Calculated properties

* TiAl12 [Im-3]: DFT (r2SCAN) CIE L* 89, a* value 0.00, yellowness (b*) 0.00, chroma C* 1